First-principles data

formula, symmetry, system, functional, remark, electron work function [eV]
Ag₅Cu intermetallic, Amm2, "(010) surface plane, 5.6 Å slab", GGA-PBEsol, -, 4.37
copper antimonide (Cu₈Sb), I4/mmm, "(100) surface plane, 7.8 Å slab", r2SCAN+SOC, doubtful, 4.29
IrPt8, I4/mmm, "(110) surface, 11.7 Å film", r2SCAN+SOC, -, 5.63
tantalum arsenide (TaAs₂), C2/m, "(010) surface plane, 5.1 Å slab", r2SCAN meta-GGA, -, 4.65
Fe4ZnGa, C2/m, "(010) surface, 6.0 Å film", HSE06 hybrid DFT, -, 4.58
NbAu4, -, "(0001) film, about 12 Å thick ({111} on the underlying cubic axes), with Ag for the outermost Au", GGA-PBEsol, -, 4.51
Ti4Mo, I4/m, "(110) surface, 10.1 Å film", HSE06 hybrid DFT, -, 3.44
Y5SiSe4, I4/m, "(100) surface, 18.1 Å film", DFT-LDA, -, 2.69
Ta₃Cr intermetallic, P4/mmm, "(110) surface plane, 4.5 Å slab", DFT-LDA, -, 4.40
MoPt6Ni5, Immm, "(001) surface, 17.1 Å film", r2SCAN meta-GGA, doubtful, 5.13
ZrIr₂In intermetallic, I4/mmm, "(100) surface plane, 4.3 Å slab", HSE12s+SOC, -, 4.00
BaZn₂AlSn intermetallic, I4mm, "(100) surface plane, 11.5 Å slab", GGA-PBEsol, -, 3.58
chromium germanide (CrGe₂), Pnma, "(001) surface plane, 4.1 Å slab", HSE06 hybrid DFT, -, 4.41
AgCu₆ intermetallic, R-3, "(11-20) surface plane, 3.4 Å slab", TM, -, 4.65
Ti₆MoCo₅ intermetallic, Cmmm, "(010) surface plane, 12.5 Å slab", HSE06 hybrid DFT, -, 4.41
lanthanum palladium manganese germanide (LaPdMnGe₂), I-4m2, "(100) surface plane, 8.5 Å slab", HISS, doubtful, 4.01
Sr₂Pd₂Ag intermetallic, P4/mbm, "(100) surface plane, 7.4 Å slab", r2SCAN+SOC, -, 2.47
Ag₇Cu₃ intermetallic, Amm2, "(010) surface plane, 7.9 Å slab", r2SCAN+SOC, -, 4.22
NbCoNiAl, F-43m, "(110) surface, 8.3 Å film", HSE06 hybrid DFT, doubtful, 4.54
niobium tungsten titanium oxide (Nb₂WTiO₈), Cmmm, "(010) surface plane, 3.4 Å slab", HSE06 hybrid DFT, -, 5.44
Ca4SnP, P4/mmm, "(101) surface, 4.1 Å film", GGA-PBEsol, -, 2.24
Y3Sb2S, P-3m1, "(10-10) surface, 10.8 Å film", HSE03, -, 3.40
scandium iron silicide (ScFe₄Si₂), P4₂/mnm, "(001) surface plane, 3.7 Å slab", GGA-PBEsol, -, 4.75
barium phosphide (Ba₂P), Fd-3m, "(110) surface plane, 11.6 Å slab", r2SCAN meta-GGA, -, 2.17
Ga₂Al₃ intermetallic, R-3m, "(10-11) surface plane, 10.0 Å slab", HISS, -, 4.30
Y₅Cu₄Ga intermetallic, P4/mmm, "(110) surface plane, 4.9 Å slab", GGA-PBEsol, -, 3.23
VRuNiGa, I-4m2, "(100) surface, 7.6 Å film", HSE06 hybrid DFT, -, 4.64
BaPtZn3, Cmc21, "(110) surface, 8.1 Å film", r2SCAN+D3(BJ)-ATM, -, 2.37
niobium silver fluoride (Nb₂AgF₁₂), P-1, "two-dimensional (2D) nanosheet, thickness of 2 layers", vdW-DF2, -, 8.79
barium lanthanum silicide (BaLaSi₂), Cmcm, "(100) surface plane, 11.4 Å slab", r2SCAN meta-GGA, -, 2.99
Hf2Co2Zn, -, "(010) film, about 10 Å thick (on the ordered crystal's own axes), with Cu for the outermost Co", rev-vdW-DF2, -, 4.49
Pt3Pd, P63/mmc, "(0001) surface, 4.6 Å film", v2-sregTM, -, 5.52